Simulation summary

With PBEsol, we obtain for BiPbAg (space group C2/m, no. 12) (remark: doubtful: the cells may differ in a second way, such as a distortion that only some of them made, so their differences needn't come from the stated change) a DOS within ~0.2 eV of EF of 0.295 states/eV per atom.

With SevenNet-0 (machine-learned potential), we obtain for GaHg2CuSe4 (space group I-4, no. 82) an atomic volume of 26.4 Å³ per atom.

Calculations on AlZn2 (space group Cmmm, no. 65) with r²SCAN yield a DOS within ~0.2 eV of EF of 0.281 states/eV per atom.

With PBEsol, we obtain for RuZrHfN3 (space group P3m1, no. 156) a K0 of 296 GPa.

Calculations on GaCuZr (space group F-43m, no. 216) with vdW-DF-cx yield a DOS within ~0.2 eV of EF of 0.070 states/eV per atom.

With LDA, we obtain for SnCsP (space group R3m, no. 160) an atomic volume of 31.5 Å³ per atom.

With rVV10, we obtain for Ge2PtSe6 (space group C2/m, no. 12) an enthalpy of formation of -0.21 eV per atom.

With MACE-MPA-0+D3(BJ) (machine-learned potential), we obtain for PbSnHfBa3O9 (space group P3m1, no. 156) a polycrystalline shear modulus in the Voigt-Reuss-Hill approximation of 80.38 GPa, a VRH Young's modulus of 202.0 GPa, an elastic constant C11 of 243.0 GPa, an elastic constant C12 of 83.47 GPa, an elastic constant C13 of 88.26 GPa and an elastic constant C33 of 238.3 GPa.

Calculations on Zn4CuPd (space group C2/m, no. 12) with r²SCAN yield a λep of 0.374 and an electron mean free path λ (300 K) of 13.35 nm.

With HSE06, we obtain for Fe2MnMo3W3Nb3 (space group Imm2, no. 44) a computed energy gap of 0.00 eV.

Calculations on ordered InP0.8Sb0.2 (space group Imm2, no. 44) with PBEsol (remark: without LO-TO splitting) yield a highest phonon wavenumber at q = 0 (without LO–TO splitting) of 327 cm^-1.

Calculations on InAlPAs (space group Pmm2) with HSE06 yield a computed minimum vertical band gap of 1.637 eV.

Calculations on Pb6STe5 (space group C2/m, no. 12) with r²SCAN50 yield a computed energy gap of 2.65 eV.

Calculations on V2MnS4 (space group P-1, no. 2) with HSE06 (remark: not the ground state; doubtful: it includes the strain energy of another functional's geometry) yield an enthalpy of formation of -1.09 eV per atom.

With r²SCAN+rVV10, we obtain for Al2CuAgO4 (space group P-6m2, no. 187) (-2.4% biaxial strain in the (0001) plane) an elastic strain energy of 15.54 meV per atom and a mean biaxial stress (tension positive) of -10.53 GPa.

Calculations on MgMnIn2F6 (space group Fm-3m, no. 225) with PBEsol+DMFT yield a largest persistent d-electron local moment in the paramagnet of 4.914 Bohr magnetons and a largest instantaneous d-electron local moment of 4.922 Bohr magnetons.

Calculations on HfMoGa (space group I4mm) with HSE06 yield an enthalpy of formation of -0.21 eV per atom.

Calculations on Sc2S2Se (space group Immm, no. 71) with PET-OMat-S+D3(BJ) (machine-learned potential) yield a lowest optical-branch frequency at the BZ center (negative for an imaginary mode) of 63.61 cm^-1, an average κL at 300 K of 8.884 W/(m K) and an average κL at 300 K (isotopically pure) of 9.004 W/(m K).

With HSE12s, we obtain for PdPtMg2 (space group P4/mmm, no. 123) (remark: without LO-TO splitting) a highest phonon wavenumber at q = 0 (without LO–TO splitting) of 320 cm^-1.

Calculations on Sc2GaN3 (space group P-3m1) (+1% biaxial strain in the (0001) plane) with PBE0-1/3 yield a computed minimum vertical band gap of 4.617 eV.

Calculations on CdZn3SeTe3 (space group Amm2) (+1% biaxial strain in the (010) plane) with PBEsol (remark: doubtful) yield a direction-averaged optical dielectric constant of 8.880 and a direction-averaged n(0) of 2.980.

With PET-OMAD-S (machine-learned potential), we obtain for PdGa2 (space group Fm-3m) a K0 of 105 GPa.

Calculations on LaPdPb2Si (space group I4mm) with PBEsol yield an atomic volume of 24.0 Å³ per atom.

With LDA, we obtain for CaHfBi2 (space group C2/m) a DOS within ~0.4 eV of EF of 0.311 states/eV per atom.